According to r2SCAN, Ir3PaB2 [C2/m] has a formation enthalpy of -0.4 eV per atom.